[LAK ΔSCF on r²SCAN geometries] amorphous In-Ga oxide (In:Ga = 1:2), O atom (of a hydroxyl; neighbours Ga at 1.87 Å (which has 4 O), Ga at 2.00 Å (5 O); H at 0.982 Å; 0.98 Å from the defect) at interstitial H (charge -1; as a hydroxyl; nearest metals Ga at 2.3 Å, Ga at 2.4 Å, Ga at 2.6 Å, Ga at 3.0 Å and In at 3.3 Å) (remark: a learned potential made the glass; metals trap two of the electrons, and in HSE06 such forms are almost never as stable as charge +1; without the cell's charged background, about 0.2 eV higher per unit of positive charge): O 1s core-level binding energy shift relative to the O average in the defect-free film = 1.43 eV
[LAK on r²SCAN geometries] amorphous indium gallium zinc oxide with an atomic ratio of In:Ga:Zn = 3:2:1, In atom (with a share of the trapped electrons; neighbours O at 2.17, 2.24, 2.26, 2.27 and 2.31 Å; nearest metal In at 3.09 Å; 1.74 Å from the defect) at an O vacancy (charge 0; the missing O was bonded to 2 In and 1 Ga; nearest metals In at 1.7 Å, In at 1.9 Å, Ga at 2.6 Å, Ga at 3.1 Å and Ga at 3.4 Å) (remark: such values missed their lab check, which had only other elements; a learned potential made the glass): ¹¹⁵In quadrupolar coupling constant C_Q = 191 MHz, η (EFG) = 0.31
[r2SCAN meta-GGA] amorphous In2O3, O atom (bonded to 4 In at 2.13 to 2.19 Å), no defects, quench #5 (remark: such values missed their lab check; a learned potential made the glass): NQCC C_Q for ¹⁷O = -0.82 MHz, η (EFG) = 0.80
[r²SCAN+rVV10] ordered GeSe0.25S0.75 (P-1), substitutional Bi impurity at the Se site, alloy with ordered site occupancies (remark: this charge state isn't settled): nearest-neighbour Bi–Ge distance, charge state +1 = 2.76 Å, Bi off-site displacement, q = +1 = 0.29 Å
[r²SCAN on PBEsol geometries] Al3Y (P63/mmc), randomly placed Al atoms on Y sites, 6.2 per 100 lattice sites, or 25% of the Y sites: approx. Y share of PDOS(E_F) = 53 %, approx. Al share of PDOS(E_F) = 47 %
[binary-encounter-Bethe (BEB) theory on G0W0 levels//ωB97X-D3(BJ)] gaseous SnMe2(iPr), name: isopropyldimethyltin (remark: not checked against measurements): electron-impact total ionization cross section (TICS) at 8 eV = 0.123 Å², electron-impact total ionization cross section (TICS) at 10 eV = 0.660 Å², electron-impact total ionization cross section (TICS) at 12 eV = 1.64 Å², electron-impact total ionization cross section (TICS) at 15 eV = 3.91 Å², electron-impact total ionization cross section (TICS) at 20 eV = 8.83 Å², electron-impact total ionization cross section (TICS) at 30 eV = 15.4 Å²
[r2SCAN meta-GGA] vanadium aluminum carbide (V2AlC) (P63/mmc), MAX phase, (0001)[2-1-10] shear, other stresses relaxed: lowest phonon frequency at 12.2% shear strain (small-supercell wavevectors, translational modes excluded, negative if imaginary) = 1.86 THz
[LAK on r²SCAN geometries] In-Zn-O in the amorphous phase (In:Zn at. ratio 1:2), In atom (bonded to 5 O; 3.68 Å from the defect) at an O vacancy holding one H (charge +1; as H on metal; the missing O was bonded to 3 Zn; nearest metals Zn at 1.7 Å, Zn at 1.8 Å, Zn at 2.7 Å, Zn at 2.9 Å and Zn at 3.2 Å) (remark: such values missed their lab check, which had only other elements; a learned potential made the glass): ¹¹⁵In quadrupolar coupling constant C_Q = 287 MHz
[DD-PBE0 on HSE06 geometries] Si2N2O (Cmc21), Al on Si's site next to O on N's site, charge -1, spin 1/2, about C1 symmetry, nucleus: Al with 2 O at 1.71 to 1.74 Å and 2 N at 1.83 to 1.84 Å, part of the defect, 3.65 Å from the atom with the most spin (remark: this charge is never the stable one): Voronoi atomic spin population ρ = 0.000 electrons
[HSE06 hybrid DFT] near-interfacial O_i defect in an a-Al2O3/a-InGaZnO4 stack, amorphous Al2O3 layer, 0.9 Å away from interface 2, bonded to 2 oxygen when the charge is +2 and to 3 aluminum when it is -2 (remark: one site in one model): spin-only total magnetic moment of the supercell, charge state 0 = 0.00 Bohr magnetons, shortest bond length of the O atom, to Al, charge state 0 = 1.761 Å, atomic charge of O in the intrinsic atomic orbital basis, charge state 0 = -0.85 e
[DFT (PBEsol)] bare Ru(0001) surface, band of the C-C stretch of CH3 bonded to C (2 modes per cell) at the reacting site after the step ZnEt2 → ZnEt* + Et*, A_cell = 1.0 nm² (remark: not checked against measurements; the product may have lower forms): I_IR per cell (E ⊥ surface) = 1.9 km/mol
[r²SCAN+rVV10] free-standing 6-cation-layer film of BCT-GaN (P42/mnm) with (100) faces, indexed using lattice parameters 5.5, 5.5 and 3.2 Å, 2×1 simulation cell, 4 H2O per 35 Å² added to each of the two surfaces (remark: not checked against measurements): expansion (+) or contraction (−) of the 1–2 cation layer spacing relative to bulk (numbering starts at the outermost layer, both faces averaged) = 0.0 %, expansion (+) or contraction (−) of the 2–3 cation layer spacing relative to bulk (numbering starts at the outermost layer, both faces averaged) = -0.8 %, expansion (+) or contraction (−) of the 3–4 cation layer spacing relative to bulk (numbering starts at the outermost layer, both faces averaged) = -0.4 %
[transition-state theory on r²SCAN+rVV10] a-As2Se3, reaction As-As + H2 → As-H + H-As of one molecule with one As-As bond, chosen typical bond 2.54 Å, attacked As 2×Se + 1×As, leaving As 2×Se + 1×As at 86°, 96° to the bond (remark: not checked against measurements; a learned potential made the glass; may be several orders of magnitude too high; no tunnelling or back reaction): log10(k/s⁻¹) at 25 °C, with the molecule already next to the bond = -14.4, lg r at 25 °C (reaction frequency r per bond in s⁻¹, gas uptake equilibrated at 1 bar) = -23.1
[harmonic transition-state theory on optB88-vdW//rev-vdW-DF2] the reaction Al(N(CH3)2)3* → Al(N(CH3)2)2* + N(CH3)2* on Al/Ni-terminated NiAl(110) precovered with 6.1 Cl per nm², 1.64 nm² cell (remark: the same calculation in rev-vdW-DF2 missed its lab check on clean surfaces' barriers; the layer rearranges into a higher form than its reference, and a lower one may exist; the search may have missed a lower arrangement of the layer; may be too fast, as any rise to the separated fragments isn't counted): log10(k_1/s⁻¹), forward step, T = 200 °C = 5.2, log10(k_1/s⁻¹), forward step, T = 300 °C = 6.8, log10(k_1/s⁻¹), forward step, T = 400 °C = 7.9, log10 of the reactive uptake coefficient at 300 °C, excluding site blocking by the layer = 0.0
[PBEsol + non-self-consistent spin-orbit coupling on rescaled r²SCAN geometries] W2N (I41/amd), free-standing 0.46 nm diameter [100] nanowire, 6 atoms per repeat, as W4N2, 300 K, current along the wire (remark: not checked against measurements; run without spin, though it may be magnetic): ballistic Landauer conductance at μ − E_F = -0.2 eV = 2.76 G₀, ballistic Landauer conductance at μ − E_F = -0.1 eV = 2.10 G₀, ballistic Landauer conductance at μ − E_F = +0.1 eV = 2.09 G₀, ballistic Landauer conductance at μ − E_F = +0.2 eV = 2.42 G₀
[HSE06 on r²SCAN geometries] Ga-Zn-O in the amorphous phase (Ga:Zn at. ratio 1:2), O atom (bonded to 1 Ga and 3 Zn at 1.85 to 2.15 Å), no defects, quench #3 (remark: such values missed their lab check; a learned potential made the glass): NQCC C_Q for ¹⁷O = -2.68 MHz
[r²SCAN+rVV10 with HSE06 band edges + a hydrogenic model with r²SCAN's band mass] BiSbTe3 (P2/m), substitutional Ge impurity at the Sb site, alloy with ordered site occupancies (remark: an unsure finite-size correction; spin-orbit coupling matters here, and is left out; this method missed its lab check): (0/−) thermodynamic transition level above the valence band edge = 0.00 eV, (0/−) thermodynamic transition level below the conduction band edge = 0.60 eV
[LAK on r²SCAN geometries] tin-doped diamond (Fd-3m, 1.56% of C sites substituted, 2.8×10²¹ cm⁻³), periodic dopants in charge state q = 0, undoped lattice parameters from r2SCAN, w/o SOC (remark: not checked against measurements): E_v(doped) − E_v(undoped) for the lowest sublevel of the split edge = -1.043 eV, spectral weight of the lowest sublevel of the split valence band edge = 33 %, doping-induced shift of the second-lowest sublevel of the split valence band edge = 0.599 eV, spectral weight in the next-to-lowest level arising from valence band edge splitting = 62 %
[HSE06 on r²SCAN geometries] Zn2SnO4 (P4122) with Ta on 12.5% of the Sn sites (1.5×10²¹ cm⁻³), periodic array of neutral dopants, at the undoped r2SCAN lattice, no spin-orbit coupling (remark: this method missed its lab check): calculated E_g(charged) − E_g(neutral) for the undoped host with as many extra electrons in jellium = -0.165 eV, optical band gap widening (undoped host, same electron concentration, jellium background) = 1.274 eV, electron optical effective mass (undoped host, same electron concentration, jellium background) = 0.440 m0, bare free-carrier plasmon energy of the impurity-free host with the same number of added electrons in jellium = 2.20 eV
[LAK on r²SCAN geometries] In-Zn-O in the amorphous phase (In:Zn at. ratio 5:1), O atom (bonded to 2 In and 2 Zn; 3.35 Å from the defect) at an O vacancy (charge 0; the missing O was bonded to 2 In and 2 Zn; nearest metals In at 1.6 Å, Zn at 1.9 Å, In at 2.2 Å, Zn at 2.7 Å and In at 3.8 Å) (remark: such values missed their lab check; a learned potential made the glass; it may ionize in a larger cell): NQCC C_Q for ¹⁷O = 1.93 MHz
[r²SCAN+rVV10] (001)-oriented polar orthorhombic Hf0.5Zr0.5O2 film (space group Pca2_1) between two short-circuited RuAl(110) electrodes, 8 cation planes thick, ordered alloy, CsCl-type RuAl strained to fit the film, abrupt single-domain model, polarization counted from cubic fluorite, with 1 O added for each outermost cation at its top interface, polarized toward the top interface, planes counted from the interface that the polarization points away from (remark: not checked against measurements): cation ⟨q_Bader⟩ in cation layer 7 = 2.66 e, cation ⟨q_Bader⟩ in cation layer 8 = 2.61 e
[RPBE//rev-vdW-DF2] atomic F adsorbed on Al-terminated γ-TiAl(110) precovered with 17.5 Al per nm², lateral cell area: 1.37 nm² (remark: the same calculation in rev-vdW-DF2 missed its lab check on clean surfaces): binding energy to the surface (negative if bound) = -5.14 eV, change in adsorption energy relative to the clean surface (positive = weaker binding) = -0.28 eV
[r2SCAN meta-GGA] silicon (Si) (Fd-3m), Cr substituting for Si at an undissociated screw dislocation, Burgers vector 1/2⟨110⟩, line along ⟨110⟩, core structure: glide set, reconstructed with a double period, one defect per 15.4 Å of line: nearest-neighbour distance of Cr in the bulk, charge state 0 = 2.41 Å, Löwdin partial charge of Cr in the bulk for the 0 charge state = 0.72 e, m_Hirshfeld(Cr) in the bulk, q = 0 = 2.75 Bohr magnetons, relaxation volume in the bulk, charge state 0 = 3.4 Å^3
[r2SCAN meta-GGA] Mg on Ga's site with added H near the interface of Al2O3 on Al0.25Ga0.75N(0001), 3.5 Å into the Al0.25Ga0.75N from interface 1, the Ga face, (0001), of Al0.25Ga0.75N against Al2O3 (remark: one site in one model; its depth differs with its charge; this method missed its lab check): r(N-H) at charge 0 = 1.034 Å, nitrogen–hydrogen harmonic stretching wavenumber, charge state 0 = 3139 cm⁻¹, anharmonic N–H stretching frequency, charge state 0 = 2914 cm⁻¹, harmonic vibrational frequency of the N-D stretch, charge 0 = 2294 cm⁻¹, anharmonic N-D stretch wavenumber at charge state 0 = 2174 cm⁻¹